compound & case & theory & remark & result \\
\hline
clean (110)-oriented GaP surface & reaction H2O(g) → OH* + H* (dissociative adsorption; OH goes to the Ga atom and H to the P atom) at two bonded surface atoms (bare Ga and bare P), 1.25 nm² cell & r2SCAN+rVV10 & - & change in the cell's outward dipole (at the transition state, from the surface before the step) 0.11 e Å; change in the cell's outward dipole (with the products adsorbed, from the surface before the step) -0.13 e Å \\
slab of Si$_{0.5}$Ge$_{0.5}$(100) with OH and H bonded to the Si and Ge atoms of each dimer, respectively, on alternating sides of the row & etch step (*GeH)(*Si)2Si(OH) + HBr(g) → (*GeH)(*Si)2SiBr + H2O(g) (HBr replacing OH), at the Si that starts bonded to O at 1.66, Si at 2.35, Si at 2.36 and Ge at 2.47 Å, whose 1.66 Å bond breaks, 1.22 nm² cell & r2SCAN+rVV10 & one random arrangement of the alloy & change in the cell's outward dipole (at the transition state, from the surface before the step) -0.12 e Å; Hirshfeld charge of the reacting Si atom (at the transition state) 0.14 e; Hirshfeld charge of the reacting O atom (at the transition state) -0.15 e; Hirshfeld charge of the reacting Br atom (at the transition state) -0.21 e; Hirshfeld charge of the reacting H atom (at the transition state) 0.14 e; change in the cell's outward dipole (after the step, with any gaseous product gone, from the surface before the step) -0.14 e Å \\